DFT results

| compound | space group | system | functional | remark | result |
|---|---|---|---|---|---|
| aqueous [ReO2(O2)(OH)(H2O)] complex | - | roughly octahedral, singlet, ligand bound by 2 O; ligand, in any protonation state: peroxide | ωB97M-V/SMD//B3LYP-D4 with no outer waters | - | IAO-derived charge on the rhenium atom 2.25 e; Σq_IAO over the O2 ligand -0.87 e; OH ligand charge (IAO) -0.32 e; OH2 ligand group charge from intrinsic atomic orbital analysis 0.12 e; ⟨q_IAO(O_oxo)⟩ -0.58 e; q_IAO(most positive H) 0.435 e |
| aqueous cleavage of the Ge-Ge bond of Ge(GeH3)(OH)2-GeH3 (a cluster model of germanium) by HF with acetic acid | - | 3 extra explicit H2O, [preassociated etchant] = 1 M, associative mechanism | PBE0-D3(BJ)/SMD//B3LYP-D4 | this method missed its lab check | ΔGPC relative to isolated reactants (T = 25 °C) 1.4 kJ/mol |
| hydroxylated monoclinic HfO2(-111), with 2.3 terminal OH and 2.3 bridging OH per nm² | - | band of the symmetric C-H stretch of CH3 bonded to N (2 modes per cell) at the reacting site after the step O-H* + SiMe2(NMe2)2 → O-SiMe2(NMe2)* + HNMe2, 1.3 nm² cell | rev-vdW-DF2 | such values missed their lab check in r2SCAN+rVV10; the product may have lower forms | harmonic band position averaged over modes with intensities as weights 2912 cm^-1 |
| GaN (wurtzite), Y content 16.7% of cation sites | - | ε = 0% (biaxial), (0001) film, Ga40Y8N48 SQS supercell, collective wurtzite-to-wurtzite inversion via the layered-hexagonal geometry | HSE06 on r²SCAN+rVV10 geometries | - | calculated band gap Eg (at the transition state) 2.87 eV |
| gas-phase ion-pair formation e⁻ + ZrEtCl2 → ZrEtCl⁺ + Cl⁻ + e⁻ | - | - | ωB97M-V//ωB97X-D3(BJ) | not checked against measurements | thermochemical reaction threshold ΔE(0 K) 8.09 eV |
| platinum | #225 | (111) extrinsic stacking fault | r2SCAN | rough | normal displacement across the fault (positive for expansion) 0.08 Å |
| Ta(CH3)(NH)Cl2(a) + H(a) → Ta(NH)Cl2(a) + CH4(a) on an ε-TaN(10-11) slab terminated by N atoms | - | - | harmonic transition-state theory on optB88-vdW//rev-vdW-DF2 | the same calculation in rev-vdW-DF2 missed its lab check on barriers; the barrier may be far too high, as the path may not begin at the reactant's lowest pose | base-10 logarithm of the per-site forward rate constant in s⁻¹ at 200 °C and unit coverages -3.5; base-10 logarithm of the per-site forward rate constant in s⁻¹ at 300 °C and unit coverages -0.6; base-10 logarithm of the per-site forward rate constant in s⁻¹ at 400 °C and unit coverages 1.4; log10 of the backward rate constant in site⁻¹ s⁻¹ at 300 °C and unit coverages 1.0 |
| extra Ru atom in phosphosilicate glass with one P to eight Si | - | Fermi energy at midgap | PBEsol on r²SCAN geometries | not checked against measurements; the glass is a bond-switching model | minimum-energy charge state q 0.00 e |
| GeHfRh | #62 | r2SCAN-relaxed structure, b < a < c | r²SCAN + Boltzmann transport with a constant mean free path | this method missed its lab check; the bands' parts of the mean Hall coefficient nearly cancel, so unequal scattering could change even its sign | ordinary Hall coefficient for B ∥ a and ωcτ ≪ 1 at 295 K (RH < 0 for electrons) -1.18 ×10⁻¹⁰ m³/C; ordinary Hall effect (OHE) coefficient in a weak b-axis magnetic field at 295 K (negative for electrons) 2.04 ×10⁻¹⁰ m³/C; low-field ordinary Hall coefficient RH at 295 K for B ∥ c 1.52 ×10⁻¹⁰ m³/C; directionally averaged low-field Hall coefficient R0 at T = 295 K 0.792 ×10⁻¹⁰ m³/C |
| AlN (amorphous) | - | reaction Al-N + NH3 → Al-NH2 + H-N of one molecule with one Al-N bond, one 2.06 Å bond, chosen for its low-lying saddle point, between the attacked Al (bonded to 5 N) and the leaving N (bonded to 4 Al, at 99°, 116° and 137° to the bond) | r²SCAN+rVV10 | barely checked against measurements; a learned potential made the glass; other bonds change too; probably about 0.2 eV too low, to judge by coupled cluster on molecules; the search is unsure in glasses with a metal | TS energy (relative to the isolated molecule and bare glass) 0.62 eV |
| amorphous InGaZnO4 quenched at 270 K/ps | - | O atom (bonded to 1 In, 1 Ga and 2 Zn; 3.46 Å from the defect) at interstitial H (charge +1; as a hydroxyl; nearest metals Ga at 2.3 Å, Zn at 2.5 Å, Zn at 2.7 Å, In at 2.8 Å and In at 3.5 Å) | HSE06 on r²SCAN geometries | such values missed their lab check; a learned potential made the glass; includes a lasting rearrangement of the glass | ¹⁷O NMR quadrupolar coupling parameter C_Q 2.53 MHz |
| interstitial C at the Σ3 (112)[1-10] symmetric tilt grain boundary in fluorite CoSi2 | - | boundary loaded with 0.96 solute atoms per nm² | r2SCAN | - | minimum C-Si distance 1.84 Å; minimum C-Co distance 1.91 Å; net atomic charge of the C solute from Bader analysis -2.68 e; expansion normal to the boundary relative to the clean boundary 0.01 Å |
| silicon-doped R3m InGaZnO4 with a dopant concentration of 3.1×10²¹ cm⁻³ (25% of the zinc sites) | - | host crystal with unmixed Ga and Zn layers at its undoped r2SCAN lattice constants, regularly spaced neutral dopants, without spin-orbit effects | r2SCAN | the same calculation in HSE06 missed its lab check | free-carrier optical mass for light polarised along c (rigid-band host, equal electron concentration) 1.07 m0; optical mass tensor component normal to c for undoped host bands rigidly filled to the same electron density 0.707 m0 |
| germanium-I | - | migration of the Ti interstitial, path: the lowest for long-range travel, charge +1 | r2SCAN | this method missed its lab check | activation energy for migration under hydrostatic strain, volume change -1.5% 1.287 eV; activation energy for migration under hydrostatic strain, volume change +1.5% 1.139 eV; migration energy at -2% biaxial strain in the (001) plane for the most favorable orientation 1.318 eV; migration energy at +2% biaxial strain in the (001) plane for the most favorable orientation 1.053 eV; minimum hopping barrier among orientations at ε = -1% under uniaxial stress σ ∥ [110] 1.216 eV; minimum hopping barrier among orientations at ε = +1% under uniaxial stress σ ∥ [110] 1.159 eV |
| SiCl on Si-terminated RhSi(011) in the MnP structure, indexed with b < a < c | - | - | optB88-vdW//rev-vdW-DF2 | the same calculation in rev-vdW-DF2 missed its lab check | formation energy referenced to gas-phase SiH4, HCl and H2 -1.53 eV |
| adlayer of CN on the Si-terminated (110) surface of Mo3Si | - | surface cell area 1.35 nm² | rev-vdW-DF2 | not checked against measurements; lies above a mixture of thinner and denser layers in rev-vdW-DF2 | integral formation energy per adsorbate at 3.0 nm⁻² coverage, vs. CH4(g), NH3(g) and H2(g) 2.47 eV |